| Compound | Symmetry | Case | Theory | Remark | Result | lab value |
|---|---|---|---|---|---|---|
| AgTi | P4/nmm | lattice parameters set to TiCd values | DFT-PBE | - | DOS within ~0.2 eV of E_F 0.827 states/eV per atom | - |
| L12 TaCo3 | Pm-3m | -1% uniaxial strain along [001] | DFT-PBEsol | - | intrinsic resistivity at 300 K 11 micro-ohm cm | - |
| GaIn2As3 | P-3m1 | - | DFT-PBEsol | - | mean atomic volume 21 Å³/atom | - |
| ordered Sr0.25Ca0.75F2 | Pm-3m | - | DFT-PBEsol | - | ρ_calc 3.561 g/cm^3; average nearest-neighbor distance 2.376 Å; lattice parameter along the a axis 5.516 Å; average nearest-neighbor distance around Ca (CN = 8) 2.370 Å; average nearest-neighbor distance around Sr (CN = 8) 2.446 Å | - |
| CoB | Pm-3m | - | DFT-PBEsol | - | B_0 350 GPa | - |
| C15 Rh2La | - | lattice parameters set to LaPt2 values | DFT-PBEsol | - | ρ_0λ averaged over transport directions 17.97 10⁻¹⁶ Ω m²; Poisson's ratio ν_H in the Hill approximation 0.347; v_L (polycrystal) 4.072 km s⁻¹; transverse sound velocity v_t of the polycrystalline aggregate 1.972 km s⁻¹; Debye temperature (elastic) 245.6 K | - |
| LiO3Br | R3m | - | DFT-r2SCAN | - | electron effective mass 0.80 mₑ | - |
| AlB2-type HfB2 | - | +4.5% shear, axes [1-100] and [11-20] | DFT-PBEsol | - | intrinsic resistivity at 300 K 5 micro-ohm cm | unstrained HfB2 (P6/mmm): resistivity 8.8 μΩ cm (293 K) |
| MoP | P-6m2 | - | DFT-r2SCAN | - | intrinsic resistivity at 300 K 11 micro-ohm cm | - |
| ordered W0.25Mo0.75 | P2/m | - | DFT-PBEsol | - | B_0 291 GPa | - |
| WMoC | Pmn2_1 | - | DFT-PBEsol | - | mean atomic volume 12 Å³/atom | - |
| anti-CdI2-type Ta2C | - | under 3 GPa pressure | PET-OMAD-S (machine-learned potential) | without LO-TO splitting | highest-frequency Γ mode without LO–TO splitting 675 cm^-1 | - |